DFT results

With HSE06 hybrid DFT, we obtain for Cs2AsPS6 in Imm2, orthorhombic a ρ_calc of 2.779 g/cc, an average nearest-neighbor distance ⟨d_NN⟩ of 2.393 Å, an a-axis length of 7.367 Å, a unit-cell parameter b of 9.336 Å, a c lattice constant of 9.802 Å and a P–neighbour distance averaged over the 4 closest atoms of 2.052 Å.

With r2SCAN meta-GGA, we obtain for ordered Ga1.5Al0.5NP in P1, triclinic a ρ_calc of 4.429 g/cc, an average nearest-neighbor distance ⟨d_NN⟩ of 2.062 Å and an average nearest-neighbor distance for gallium atoms of 2.028 Å.

Calculations on TiCu2F8 in P-3m1 with r2SCAN meta-GGA yield a ρ_calc of 4.160 g/cc, an average nearest-neighbor distance ⟨d_NN⟩ of 1.903 Å, an a-axis length of 6.215 Å, a c lattice constant of 3.902 Å and a Cu–neighbour distance averaged over the 5 closest atoms of 1.973 Å.

Calculations on Bi2In2GaSbSe9 in Cm, monoclinic with HSE06+D3 yield a ρ_calc of 6.413 g/cc, an average nearest-neighbor distance ⟨d_NN⟩ of 2.675 Å, an a-axis length of 21.09 Å, a unit-cell parameter b of 3.906 Å, a c lattice constant of 9.965 Å and a lattice parameter β (conventional cell) of 102.2 deg.